WMoS2Se2 (P3m1, trigonal), +4.5% biaxial strain in the (0001) plane by SevenNet-l3i5+D3(BJ) (machine-learned potential) → lowest ω_opt(Γ) (< 0 if imaginary) 18.02 cm-1
NbMoN2 (Pmm2) by MACE-MPA-0 (machine-learned potential) → lowest ω_opt(Γ) (< 0 if imaginary) 175.6 cm-1
HfMoCO (P3m1) by PET-OMAD-S (machine-learned potential) → lowest ω_opt(Γ) (< 0 if imaginary) 133.3 cm-1
Ag2TaNbO6 (C2/c) by MACE-MPA-0 (machine-learned potential) → lowest ω_opt(Γ) (< 0 if imaginary) -32.84 cm-1
ThCu2Si2 (I4/mmm, tetragonal) by PBEsol → lowest ω_opt(Γ) (< 0 if imaginary) 69.52 cm-1
Al2PAs (P-4m2), +5.4% shear strain between [100] and [001] by PBEsol → lowest ω_opt(Γ) (< 0 if imaginary) 113.3 cm-1
TaW2MoS8 (Pmm2, orthorhombic) by GFN1-xTB (tight binding) → lowest ω_opt(Γ) (< 0 if imaginary) 19.67 cm-1
Si2N2O (Cmc2_1, orthorhombic), -3% biaxial strain in the (010) plane by PBEsol → lowest ω_opt(Γ) (< 0 if imaginary) 197.5 cm-1
PtCu (P4/mmm, tetragonal), at 12 GPa by PBEsol → lowest ω_opt(Γ) (< 0 if imaginary) 192.7 cm-1
cubic Laves phase MgZn2 by r2SCAN → lowest ω_opt(Γ) (< 0 if imaginary) 84.81 cm-1
Hg3S2Se (I-4m2) by Stillinger-Weber (force field) → lowest ω_opt(Γ) (< 0 if imaginary) 58.21 cm-1
Cd4SSeTe2 (R3m, rhombohedral) by PET-OMAD-S (machine-learned potential) → lowest ω_opt(Γ) (< 0 if imaginary) 24.96 cm-1
Cd2AsI (R3m, rhombohedral) by LDA → lowest ω_opt(Γ) (< 0 if imaginary) 28.42 cm-1
PbSn3S8 (Cmmm, orthorhombic) by SevenNet-0 (machine-learned potential) → lowest ω_opt(Γ) (< 0 if imaginary) -56.38 cm-1
Ga3AsSb2 (I-4m2, tetragonal) by PBEsol+D3(BJ) → lowest ω_opt(Γ) (< 0 if imaginary) 46.80 cm-1
AlBN2 (P3m1, trigonal), -1.2% biaxial strain in the (0001) plane by PBE → lowest ω_opt(Γ) (< 0 if imaginary) 303.9 cm-1, direction-averaged optical dielectric constant 4.910